Compound  Symmetry  Case  Theory  Mean outward shift of the defect site's first shell of neighbours [Å]  Largest shift of a host atom [Å]
In3Ga3WO12  R3, No. 146  neutral Ga_In center, cell size N_atoms = 38  HSE06  -0.065  0.526
AgGa7  Fm-3m  neutral Ag-on-Ga antisite (next to 2 Ag and 10 Ga), 32-atom cell  PBEsol  -0.019  0.070
TaW7  P-4m2, No. 115  neutral Va_W center (site 1 of 3), cell size N_atoms = 32  r2SCAN  -0.022  0.120
CrCu7  Fm-3m, No. 225  neutral Cr_Cu center (next to 12 Cu), cell size N_atoms = 32  r2SCAN  0.036  0.036